First-principles data

binary-encounter-Bethe (BEB) theory on Hartree-Fock orbitals with an ωB97M-V threshold run on gaseous SnMe2(NH2), name: amidodimethyltin (remark: not checked against measurements) finished: electron-impact TICS at 8 eV = 0.177 Å², electron-impact TICS at 10 eV = 0.568 Å², electron-impact TICS at 12 eV = 1.23 Å², electron-impact TICS at 15 eV = 2.52 Å², electron-impact TICS at 20 eV = 5.49 Å², electron-impact TICS at 30 eV = 9.43 Å²
binary-encounter-Bethe (BEB) theory on Hartree-Fock orbitals with an ωB97M-V threshold run on gaseous InH2(NiPr2), name: (diisopropylamido)dihydridoindium (remark: not checked against measurements) finished: electron-impact TICS at 8 eV = 0.0903 Å², electron-impact TICS at 10 eV = 0.512 Å², electron-impact TICS at 12 eV = 1.12 Å², electron-impact TICS at 15 eV = 3.03 Å², electron-impact TICS at 20 eV = 7.99 Å², electron-impact TICS at 30 eV = 15.2 Å²
binary-encounter-Bethe (BEB) theory on Hartree-Fock orbitals with an ωB97M-V threshold run on gaseous Cu(CO), name: carbonylcopper (remark: not checked against measurements; Hartree-Fock's electronic state may differ from DFT's) finished: electron-impact TICS at 8 eV = 0.367 Å², electron-impact TICS at 10 eV = 0.883 Å², electron-impact TICS at 12 eV = 1.28 Å², electron-impact TICS at 15 eV = 1.81 Å², electron-impact TICS at 20 eV = 2.69 Å², electron-impact TICS at 30 eV = 4.18 Å²
binary-encounter-Bethe (BEB) theory on Hartree-Fock orbitals with an ωB97M-V threshold run on gaseous Ru(allyl)(cod), name: (allyl)(1,5-cyclooctadiene)ruthenium (remark: not checked against measurements; Hartree-Fock's electronic state may differ from DFT's) finished: electron-impact TICS at 8 eV = 0.204 Å², electron-impact TICS at 10 eV = 0.985 Å², electron-impact TICS at 12 eV = 2.61 Å², electron-impact TICS at 15 eV = 5.93 Å², electron-impact TICS at 20 eV = 12.6 Å², electron-impact TICS at 30 eV = 22.7 Å²
binary-encounter-Bethe (BEB) theory on Hartree-Fock orbitals with an ωB97M-V threshold run on gaseous RuH(PF3)2, name: hydridobis(trifluorophosphine)ruthenium (remark: not checked against measurements; Hartree-Fock's electronic state may differ from DFT's) finished: electron-impact TICS at 8 eV = 0.0256 Å², electron-impact TICS at 10 eV = 0.212 Å², electron-impact TICS at 12 eV = 0.503 Å², electron-impact TICS at 15 eV = 1.49 Å², electron-impact TICS at 20 eV = 3.47 Å², electron-impact TICS at 30 eV = 8.04 Å²
binary-encounter-Bethe (BEB) theory on Hartree-Fock orbitals with an ωB97M-V threshold run on gaseous Sn(NH2)3, name: triamidotin (remark: not checked against measurements) finished: electron-impact TICS at 8 eV = 0.0608 Å², electron-impact TICS at 10 eV = 0.352 Å², electron-impact TICS at 12 eV = 0.950 Å², electron-impact TICS at 15 eV = 2.28 Å², electron-impact TICS at 20 eV = 4.73 Å², electron-impact TICS at 30 eV = 8.21 Å²
binary-encounter-Bethe (BEB) theory on Hartree-Fock orbitals with an ωB97M-V threshold run on gaseous Mo(EtCp)2, name: bis(ethylcyclopentadienyl)molybdenum (remark: not checked against measurements; Hartree-Fock's electronic state may differ from DFT's) finished: electron-impact TICS at 8 eV = 0.445 Å², electron-impact TICS at 10 eV = 1.81 Å², electron-impact TICS at 12 eV = 3.88 Å², electron-impact TICS at 15 eV = 7.37 Å², electron-impact TICS at 20 eV = 15.1 Å², electron-impact TICS at 30 eV = 26.5 Å²
binary-encounter-Bethe (BEB) theory on Hartree-Fock orbitals with an ωB97M-V threshold run on gaseous CH2Ph, name: benzyl radical (remark: not checked against measurements) finished: electron-impact TICS at 8 eV = 0.114 Å², electron-impact TICS at 10 eV = 0.423 Å², electron-impact TICS at 12 eV = 1.11 Å², electron-impact TICS at 15 eV = 2.43 Å², electron-impact TICS at 20 eV = 5.39 Å², electron-impact TICS at 30 eV = 10.0 Å²
binary-encounter-Bethe (BEB) theory on Hartree-Fock orbitals with an ωB97M-V threshold run on gaseous Fe(C2H4)(CO)3, name: tricarbonyl(ethylene)iron (remark: not checked against measurements; Hartree-Fock's electronic state may differ from DFT's; a ground state's spin is unsure) finished: electron-impact TICS at 8 eV = 0.140 Å², electron-impact TICS at 10 eV = 0.553 Å², electron-impact TICS at 12 eV = 1.05 Å², electron-impact TICS at 15 eV = 1.92 Å², electron-impact TICS at 20 eV = 4.10 Å², electron-impact TICS at 30 eV = 8.76 Å²
binary-encounter-Bethe (BEB) theory on Hartree-Fock orbitals with an ωB97M-V threshold run on gaseous MgF, name: magnesium monofluoride (remark: not checked against measurements) finished: electron-impact TICS at 8 eV = 0.0469 Å², electron-impact TICS at 10 eV = 0.544 Å², electron-impact TICS at 12 eV = 0.961 Å², electron-impact TICS at 15 eV = 1.43 Å², electron-impact TICS at 20 eV = 2.26 Å², electron-impact TICS at 30 eV = 3.19 Å²
binary-encounter-Bethe (BEB) theory on Hartree-Fock orbitals with an ωB97M-V threshold run on gaseous ZnMe(NMe2), name: (dimethylamido)(methyl)zinc (remark: not checked against measurements) finished: electron-impact TICS at 8 eV = 0.0930 Å², electron-impact TICS at 10 eV = 0.522 Å², electron-impact TICS at 12 eV = 1.05 Å², electron-impact TICS at 15 eV = 2.26 Å², electron-impact TICS at 20 eV = 5.14 Å², electron-impact TICS at 30 eV = 9.38 Å²
binary-encounter-Bethe (BEB) theory on Hartree-Fock orbitals with an ωB97M-V threshold run on gaseous BCl2(AsH3), name: (arsine)dichloroboron (remark: not checked against measurements) finished: electron-impact TICS at 8 eV = 0.364 Å², electron-impact TICS at 10 eV = 0.791 Å², electron-impact TICS at 12 eV = 1.19 Å², electron-impact TICS at 15 eV = 2.66 Å², electron-impact TICS at 20 eV = 5.89 Å², electron-impact TICS at 30 eV = 10.1 Å²
binary-encounter-Bethe (BEB) theory on Hartree-Fock orbitals with an ωB97M-V threshold run on gaseous GaMe(NHtBu), name: (tert-butylamido)(methyl)gallium (remark: not checked against measurements) finished: electron-impact TICS at 8 eV = 0.137 Å², electron-impact TICS at 10 eV = 0.520 Å², electron-impact TICS at 12 eV = 1.13 Å², electron-impact TICS at 15 eV = 2.65 Å², electron-impact TICS at 20 eV = 6.79 Å², electron-impact TICS at 30 eV = 12.8 Å²
binary-encounter-Bethe (BEB) theory on Hartree-Fock orbitals with an ωB97M-V threshold run on gaseous W(CO)5(CNMe), name: pentacarbonyl(methyl isocyanide)tungsten (remark: not checked against measurements; its ionization threshold is unsure; Hartree-Fock's electronic state may differ from DFT's) finished: electron-impact TICS at 8 eV = 0.288 Å², electron-impact TICS at 10 eV = 1.61 Å², electron-impact TICS at 12 eV = 2.83 Å², electron-impact TICS at 15 eV = 4.38 Å², electron-impact TICS at 20 eV = 8.01 Å², electron-impact TICS at 30 eV = 15.4 Å²
binary-encounter-Bethe (BEB) theory on Hartree-Fock orbitals with an ωB97M-V threshold run on gaseous InMe(OAc), name: (acetato)(methyl)indium (remark: not checked against measurements) finished: electron-impact TICS at 8 eV = 0.0616 Å², electron-impact TICS at 10 eV = 0.373 Å², electron-impact TICS at 12 eV = 0.760 Å², electron-impact TICS at 15 eV = 1.70 Å², electron-impact TICS at 20 eV = 4.29 Å², electron-impact TICS at 30 eV = 8.37 Å²
binary-encounter-Bethe (BEB) theory on Hartree-Fock orbitals with an ωB97M-V threshold run on gaseous SiCl(NMe2)2, name: chlorobis(dimethylamido)silicon (remark: not checked against measurements) finished: electron-impact TICS at 8 eV = 0.141 Å², electron-impact TICS at 10 eV = 0.476 Å², electron-impact TICS at 12 eV = 1.17 Å², electron-impact TICS at 15 eV = 2.89 Å², electron-impact TICS at 20 eV = 7.38 Å², electron-impact TICS at 30 eV = 14.2 Å²